P63/mcm Sc5Ge3(0001) on R-3m Bi2Se3(0001) / r2SCAN+rVV10 (remark: this method failed a lab check: work of separation) / work per unit area to separate the interface into two free surfaces: 2.39 J/m^2
trigonal BaMg2As2(10-11) on top of rhombohedral GeTe(11-20) / r2SCAN+rVV10 / work per unit area to separate the interface into two free surfaces: 0.581 J/m^2 / minimum atom–atom distance between film and substrate: 2.67 Å / interface dipole potential: -1.28 eV
cubic SrF2(110) on top of orthorhombic Si2CN4(100) / r2SCAN+rVV10 / work per unit area to separate the interface into two free surfaces: 0.985 J/m^2 / minimum atom–atom distance between film and substrate: 1.64 Å / interface dipole potential: -1.69 eV
tetragonal MgF2(100) on top of tetragonal AlInP2(001) [zincblende (100)] / r2SCAN+rVV10 / work per unit area to separate the interface into two free surfaces: 0.237 J/m^2 / minimum atom–atom distance between film and substrate: 2.45 Å / interface dipole potential: -0.261 eV
hexagonal YCuO2(11-20) on top of monoclinic Al2O3(100) / r2SCAN+rVV10 / work per unit area to separate the interface into two free surfaces: 1.02 J/m^2 / minimum atom–atom distance between film and substrate: 1.93 Å / interface dipole potential: -1.24 eV
Fm-3m KCl(100) on P63/mmc BN(0001) / r2SCAN+rVV10 / work per unit area to separate the interface into two free surfaces: 0.251 J/m^2 / minimum atom–atom distance between film and substrate: 3.37 Å / interface dipole potential: 0.167 eV
P4/mmm Sr2Nb5O9(001) on Pnma BaCu2Se2(100) / r2SCAN+rVV10 (remark: this method failed a lab check: work of separation) / work per unit area to separate the interface into two free surfaces: 1.17 J/m^2
I4/mmm In(110) on P4/mmm TiAlN2(110) [rock salt (100)], fit 4 / r2SCAN+rVV10 / work per unit area to separate the interface into two free surfaces: 0.894 J/m^2 / minimum atom–atom distance between film and substrate: 2.83 Å / ΔΦ (In relative to TiAlN2): 1.60 eV
rhombohedral MoS2(0001) on top of hexagonal YCuO2(11-20) / r2SCAN+rVV10 / work per unit area to separate the interface into two free surfaces: 0.497 J/m^2 / minimum atom–atom distance between film and substrate: 2.93 Å / interface dipole potential: 0.598 eV
tetragonal Fe2B(001) on top of A15 Nb3Te(100) / r2SCAN+rVV10 / work per unit area to separate the interface into two free surfaces: 3.94 J/m^2 / minimum atom–atom distance between film and substrate: 2.35 Å / ΔΦ (Fe2B relative to Nb3Te): 1.72 eV
bct In(001) on top of rhombohedral Bi(01-12), fit 4 / r2SCAN+rVV10 / work per unit area to separate the interface into two free surfaces: 0.730 J/m^2 / minimum atom–atom distance between film and substrate: 3.15 Å / ΔΦ (In relative to Bi): 0.0629 eV
tetragonal Cs2HgO2(001) on top of cubic AlP(100) / r2SCAN+rVV10 / work per unit area to separate the interface into two free surfaces: 0.571 J/m^2 / minimum atom–atom distance between film and substrate: 1.69 Å / interface dipole potential: -1.43 eV